Computed values

Q: What does HSE give for BaLuO6I (P312) (remark: without LO-TO splitting)?
A: The highest phonon wavenumber at q = 0 (without LO–TO splitting) is 721 cm⁻¹.

Q: What does GGA-PBEsol give for KLiSe6At2 (R3) (remark: doubtful)?
A: The electron effective mass m* is 0.41 m0.

Task: estimate the LDA result for Rh2Ni3 (I4/mmm).
Answer: near-Fermi-level density of states (DOS, window half-width ≈ 0.2 eV) 2.076 states/eV per atom, degree of spin polarisation around EF -14.29 % and max. atomic spin moment ms 0.420 Bohr magnetons

Q: What does HSE give for MoCo (P4/mmm) (+2% biaxial strain in the (001) plane) (remark: without LO-TO splitting)?
A: The highest phonon wavenumber at q = 0 (without LO–TO splitting) is 240 cm⁻¹.

Q: What does GGA-PBEsol give for Au2Al2SSe3 (C2)?
A: The mean atomic volume is 22.4 Å^3/atom.

Q: What does HSE give for Nb4Pt (Fmmm)?
A: The calculated bandgap energy is 0.00 eV.

Q: What does GGA-PBEsol give for In3Ga3PAs5 (Pmm2)?
A: The E_f is -0.24 eV/atom.

Q: What does r²SCAN give for ZnCuP (P-62m)?
A: The ρ is 6.343 g/cm³, the average nearest-neighbor distance ⟨dNN⟩ is 2.405 Å, the unit-cell edge length a is 6.274 Å, the unit-cell edge length c is 3.683 Å and the mean Zn-site bond distance (CN = 15) is 2.906 Å.

Q: What does HSE give for Tl3VO4 (Imm2)?
A: The calculated direct band gap is 3.815 eV.

Q: What does PET-OMat-S (machine-learned potential) give for FeCo3Pd2 (P2/m)?
A: The bulk modulus B0 is 149 GPa.

Task: estimate the HSE result for SiSn (P-6m2) (at 1 gigapascals).
Answer: calculated bandgap energy 0.71 eV

Q: What does r²SCAN give for In3As2Sb (Imm2)?
A: The mean atomic volume is 30.6 Å^3/atom.